Simulation summary

Si(111) surface capped with one H per outermost atom and then modified by adding HCl at an areal density of 0.9 nm⁻², recoil ejection of Cl from the surface, T = 0 K, cell area A = 1.15 nm², outward recoil ⊥ surface, Cl bound to 1 surface Si, height −0.15 Å relative to the topmost atom / RPBE on r²SCAN geometries (remark: the same calculation in r2SCAN missed its lab check on differences between elements' cohesive energies) / vertical dissociation energy for removing a neutral chlorine atom at fixed geometry 3.90 eV
initially bare TiN(100), then modified (N replaced by 3 Cl: 1.4 per nm²), recoil ejection of Cl from the surface, kick along the outward normal to the Cl atom, which has 1 Cl-Ti bond to the surface and is outermost, 0.71 nm² cell at 0 K / PBEsol on r²SCAN geometries (remark: not checked against measurements) / vertical dissociation energy for removing a neutral chlorine atom at fixed geometry 4.29 eV
rearranged form of bare monoclinic HfO2(001), recoil ejection of O from the surface, kick along the outward normal to the O atom, which has 2 O-Hf bonds to the surface and is outermost, 1.06 nm² cell at 0 K / HSE06 on r²SCAN geometries (remark: not checked against measurements) / vertical dissociation energy for removing a neutral oxygen atom at fixed geometry 9.38 eV
α-cristobalite SiO2(101) with 4.9 Si-H per nm², recoil ejection of O from the surface, T = 0 K, cell area A = 1.63 nm², outward recoil ⊥ surface, O bound to 2 substrate Si atoms, height −1.34 Å relative to the topmost atom / HSE06 on r²SCAN geometries (remark: not checked against measurements) / vertical dissociation energy for removing a neutral oxygen atom at fixed geometry 9.29 eV
bare Si0.5Ge0.5(100), with buckled dimers (p(2×2)), recoil ejection of Si from the surface, kick 50° from the outward normal at a random open azimuth to the Si atom, which has 3 Si-Ge bonds to the surface and lies 0.88 Å below the highest atom, 1.22 nm² cell at 0 K / r²SCAN (remark: not checked against measurements) / vertical dissociation energy for removing a neutral silicon atom at fixed geometry 5.94 eV
β-Si3N4(0001) with 6.0 F and 6.0 NH per nm², recoil ejection of N from the surface, T = 0 K, cell area A = 1.50 nm², outward recoil ⊥ surface, N bound to 3 substrate Si atoms, height −1.13 Å relative to the topmost atom / RPBE on r²SCAN geometries (remark: not checked against measurements) / vertical dissociation energy for removing a neutral nitrogen atom at fixed geometry 10.91 eV